First-principles data

InGaZnO4 (space group P2/m), N on O's site next to W on In's site, Ga and Zn ordered in rows, charge +1, spin 1/2, on the In site with 6 O at a mean 2.19 Å and the O site with 1 Ga and 3 In at a mean 2.15 Å, about Cs symmetry, nucleus: W with 1 N at 1.80 Å and 5 O at 2.02 to 2.33 Å, part of the defect and with the most spin by HSE06 (remark: transition-metal guests' couplings missed their lab check; sensitive to the k-mesh; much of the isotropic part may be the PAW potential's error; the PAW potential made test molecules' isotropic parts too large; rough, as it's sensitive to the k-mesh; the orbital term is left out, and may be large; the isotropic part lacks core polarization; in a test radical the isotropic part was over 25% off the all-electron value) => isotropic hyperfine parameter a for ¹⁸³W -90.5 MHz